At the r2SCAN meta-GGA level, LiIn₄F₅ (I4/m) shows a magnetic moment per atom of 0.00 μB/atom.
According to r2SCAN meta-GGA, Ti4Mo2ZnGe (P4/mmm) has a volume of 15.6 Å³ per atom.
According to r2SCAN meta-GGA, V₂Ni₃P₃ (Amm2) has a magnetic moment per atom of 0.00 μB/atom.
According to r2SCAN, for the best-conducting or the mean polarisation, Cu₅Al₄Si (C2/m) has a ħω_p of the lowest plasmon (most conductive polarisation or polarisation average) of 16.49 eV.
According to phonons alone in r2SCAN, at 300 K, TiTcSi₄ (P4/mmm) has a r2SCAN electron mean free path at room temperature of 9.6 nm.
According to r2SCAN+rVV10, Sr₅Cu₆ThO₁₂ (P4/mmm) has a maximum local magnetic moment of 0.50 μB, a saturation magnetic polarisation Js of 0.00 T and an E(lowest non-FM order) − E(FM) of -63 meV per magnetic atom.
At the a learned potential, quasi-harmonic to first order, on a structure that the potential relaxed and DFT didn't level, Li₄MoRh₆Sb₆ (Im-3m) shows an αL (directional avg., 300 K, ML potential) of 8.8 ppm/°C, a mean linear thermal expansion coefficient from 300 to 1000 K predicted by a machine-learning potential of 9.3 ppm/°C, a MLIP-predicted mode-averaged Gruneisen parameter at room temperature of 1.42, a thermal pressure coefficient at room temperature from a machine-learning potential of 3.12 MPa/K, a linear thermal expansion coefficient along the a axis at room temperature from a machine-learning potential of 8.8 ppm/°C and a MLIP-predicted axial thermal expansion coefficient αb at room temperature of 8.8 ppm/°C.
According to r2SCAN meta-GGA, AgBiS₂ (R-3m) has a density of 7.10 g cm⁻³ and a ΔE vs. competing phases of 10 meV per atom. Experimentally, AgBiS2 (matildite, P-3m1) has a density of 6.9 g/cm³.